First-principles data

crystal, space group, theory, E_form [eV per atom]
hexagonal CeAgSi, P-62m, DFT (r2SCAN), -0.52
rhombohedral TeSeI2, R3m, optB86b-vdW, -0.01
Tl2BiCu3Se4, P21/m, r2SCAN+rVV10, -0.31
hexagonal neptunium diboride, P6/mmm, DFT-PBE, -0.43
monoclinic LiVO2(OH)2, P21, DFT (r2SCAN), -1.92
Cs2PdI4, P4/mmm, r2SCAN+rVV10, -1.11
L21 Au2MnAl, -, DFT (r2SCAN), -0.37
rhombohedral Cu3RhCl6, R3, DFT-PBEsol, -0.54
ThRu2SiP, I4mm, DFT-PBEsol, -1.05
cubic PaIn3, Pm-3m, r2SCAN+rVV10, -0.25
rhombohedral Be4TeSe3, R3m, vdW-DF-cx, -0.68
hexagonal NaRu6P4, P-6m2, DFT (r2SCAN), -0.54